{"compound": "In3AlGa2As3Sb3", "space_group": "P31m, #157", "method": "LAK", "remark": "doubtful: the gap is so narrow that the bands may be inverted", "hole mass (harmonic mean over directions) [m_e]": 0.072}
{"compound": "Ag2TeI6", "system": "Bi(Te) center in a sheet, 1/4 substitution", "method": "PBEsol+D3", "work function [eV]": 5.68}